First-principles data

compound & symmetry & system & method & remark & result \\
\hline
monoclinic HfCs$_2$Cl$_4$Br$_2$ & C2/m, no. 12 & - & OFR2 & doubtful & hole effective mass (harmonic mean over directions) 3.363 m_0 \\
hexagonal Zr$_6$SiSb$_2$ & P$\bar{6}$2m, no. 189 & (10$\bar{1}$0)-oriented surface, 13.0 Å thick film & r2SCAN meta-GGA & - & vacuum work function 3.74 eV \\
orthorhombic Ba$_5$As$_2$P & Ama2, no. 40 & - & r2SCAN meta-GGA & doubtful: the cell and its end members may not have kept one structure & ΔE$_{mix}$ vs. P63/mcm Ba$_5$As$_3$ and P63/mcm Ba$_5$P$_3$ 1.782 meV per atom \\
CoCrAs2 & Pmn21 & - & r2SCAN meta-GGA & - & density of electronic states g(E) within roughly 0.4 eV on either side of the Fermi level 0.424 states/eV per atom; near-E$_F$ spin polarization 29.34 %; largest on-site spin moment 2.715 μB \\